Calculations on a Zn atom (bonded to 4 O; 3.78 Å from the defect) at an O vacancy holding one H (charge -1; as H on metal; the missing O was bonded to 1 In and 2 Ga; nearest metals Ga at 1.6 Å, In at 2.1 Å, Ga at 2.5 Å, Zn at 3.4 Å and In at 3.5 Å) in amorphous InGaZnO4 of low density (5.53 g/cm³) with DFT (r2SCAN) (remark: not checked against measurements; a learned potential made the glass; metals trap two of the electrons, and in HSE06 such forms are almost never as stable as charge +1; includes a lasting rearrangement of the glass; without the cell's charged background, about 0.2 eV higher per unit of positive charge; with the core hole its sign may differ) yield a Zn 1s XPS binding energy shift (initial-state approximation) referenced to the mean of all Zn sites in the defect-free film of -0.21 eV and a defect-induced initial-state shift in the Zn 1s binding energy of the same atom of -0.51 eV.

Calculations on a vacuum-separated ZrO₂ (010) slab containing 6 cation layers and constructed from the monoclinic structure (space group P21/c) (pristine surface, (1×2) cell) with r2SCAN+rVV10 (remark: not checked against measurements) yield a mean effective coordination number CN_eff for cation plane 1 from the top surface and its counterpart from the bottom surface of 5.2, a mean effective coordination number CN_eff for cation plane 2 from the top surface and its counterpart from the bottom surface of 6.4 and a mean effective coordination number CN_eff for cation plane 3 from the top surface and its counterpart from the bottom surface of 6.5.

Calculations on the etch step (*O)2SiF2 + HF(g) + HF(g) → (*O)SiF3 + *OH + HF(g) (HF breaking the Si-O back bond, with a second HF as the proton's relay; once the site has reacted with 1 HF) on α-cristobalite SiO2(101) with 4.9 single silanols per nm² (1.63 nm² cell) with rev-vdW-DF2//r2SCAN+rVV10 (remark: not checked against measurements) yield a co-adsorption energy of both molecules before reaction (negative if bound) of -1.30 eV, an energy of reaction between the separated reactants and the separated products of -0.30 eV, an overall reaction energy at the most favorable site found, separated reactants to separated products of -0.44 eV, an energy change from the separated reactants to the products as adsorbed, desorption not included of -0.78 eV and a desorption energy (E_des) of the gas-phase product of 0.48 eV.

Calculations on a vacancy of Hf in HfO2 (Pca21) (charge -3, spin 1/2, about C1 symmetry, nucleus: O with 2 Hf at 2.11 to 2.12 Å and 1 O at 2.20 Å, with the most spin) with PBEsol on HSE06 geometries (remark: this charge is never the stable one; the electron may be partly the host's own) yield a ¹⁷O isotropic hyperfine coupling constant of -26.3 MHz, a ¹⁷O dipolar hyperfine coupling T (A∥ = a_iso + 2T) of -101 MHz, a ¹⁷O quadrupole coupling constant of -10.4 MHz and a spin density integrated over the atom's Voronoi cell of 0.670 electrons.

With ωB97X-D3(BJ), we obtain for gaseous MoMeCl4⁻ (triplet, anion of: tetrachloro(methyl)molybdenum) a widest Cl–Mo–Cl angle of 176 deg.

With DFT (r2SCAN), we obtain for Ir (Fm3̄m) (stretched along [111] with all other stress components relaxed to a constant 2 GPa hydrostatic tension, stress and strain in excess of their hydrostatic values) an enthalpy change ΔH at a tensile strain of 1% of 2.9 meV atom⁻¹, an enthalpy change ΔH at a tensile strain of 2.5% of 17.0 meV atom⁻¹ and an enthalpy change ΔH at a tensile strain of 5% of 63.4 meV atom⁻¹.

With PBEsol on HSE06 geometries, we obtain for the Pt-O pair (Pt_Si–Oᵢ) in diamond cubic Si (Fd3̄m) (Q = -1, S = 1/2, point group ~Cs) (remark: not a gapped ground state in this method; sensitive to the k-mesh) a sum of O atomic spin populations of 0.00 electrons, a sum of Pt atomic spin populations of 0.10 electrons and a sum of Si atomic spin populations of 0.89 electrons.

With HSE06 on r2SCAN geometries, we obtain for an O atom (bonded to 3 In and 1 Zn; 3.73 Å from the defect) at interstitial H (charge -1; as a hydroxyl; nearest metals Zn at 2.6 Å, In at 2.6 Å, Zn at 3.0 Å, In at 3.0 Å and In at 3.2 Å) in amorphous In-Ga-Zn oxide (In:Ga:Zn = 5:1:3) (remark: such values missed their lab check; a learned potential made the glass; it may ionize in a larger cell; metals trap two of the electrons, and in HSE06 such forms are almost never as stable as charge +1; includes a lasting rearrangement of the glass) a ¹⁷O C_Q of 3.13 MHz.

Calculations on Mo(CH₂CHCHCH₂)_ads → Mo_ads + CH₂CHCHCH₂_ads on molybdenum (110) with optB88-vdW//rev-vdW-DF2 (remark: the same calculation in rev-vdW-DF2 missed its lab check) yield an activation energy (Ea) relative to the adsorbed reactant state of 0.56 eV.

With transition-state theory on rev-vdW-DF2//r2SCAN+rVV10, we obtain for the reaction Ru(dmbd)(CO)3 → Ru(dmbd)(CO)2* + CO (neutral ligand's displacement; dmbd = 2,3-dimethylbutadiene) on β-Si₃N₄(0001) bearing 6.0 NH₂ groups and 6.0 NH groups per nm² (1.50 nm² slab cell) (remark: not checked against measurements) a log10 of the rate coefficient in s⁻¹ for crossing the barrier out of the adsorbed state at 100 °C of -8.6, a log10 of the rate coefficient in s⁻¹ for crossing the barrier out of the adsorbed state at 200 °C of -4.1, a log10 of the rate coefficient in s⁻¹ for crossing the barrier out of the adsorbed state at 300 °C of -1.2 and a log10 of the rate coefficient in s⁻¹ for crossing the barrier out of the adsorbed state at 400 °C of 0.9.

With PBE0-D3(BJ)/SMD//B3LYP-D4, we obtain for the aqueous reaction NH2OH + Ga(OH)2(OGa(OH)2(H2O))(H2O) → Ga(OH)2(ONH2)(H2O) + Ga(OH)3(H2O) (undissociated molecules at 1 mol/L in pure water, no explicit solvent) (remark: checked against only a few measurements) a ΔG of reaction (25 °C) of 16.6 kJ/mol.

Calculations on the Si-C pair (Si_C–Cᵢ) in 4H-SiC (4H polytype, charge 0, C1 symmetry, local vibrational mode: the 3rd highest of 3, mostly of atoms other than the defect's C, in a phonon gap) with PBEsol at r2SCAN's lattice (remark: its lab check passed, but had no case like this) yield an ω_harm of 645 cm^-1.